r2SCAN+rVV10 predicts that a gain peak (mostly the C-H stretch of CH bonded to two C and Hf) in the infrared difference spectrum (after less before, reacting groups only, field normal to the surface, 20 cm-1 line width) of the step O-H* + Hf(MeCp)2Me(OMe) → O-Hf(MeCp)Me(OMe)* + MeCpH on α-cristobalite SiO2(101) with 4.9 single silanols per nm² (1.6 nm² cell) (remark: not checked against measurements; the product may have lower forms) has an infrared intensity gained (per cell, as that of one line of the same height) of 1.9 km/mol.

r2SCAN+rVV10 gives a gain peak (mostly the O-H stretch of hydrogen-bonded OH bonded to two Al and Hf) in the infrared difference spectrum (after less before, reacting groups only, field normal to the surface, 20 cm-1 line width) of the step O-H* + O-Hf(OH)3* → (O)2Hf(OH)2* + H2O (earlier: HfCl4 binds at O-H and loses Cl as HCl, then H2O replaces the grafted group's Cl with OH, releasing HCl (three times)) on hydroxylated α-Al2O3(0001), with 15.3 bridging OH per nm² (1.4 nm² cell) (remark: not checked against measurements; the product may have lower forms) an infrared intensity gained (per cell, as that of one line of the same height) of 1.1 km/mol.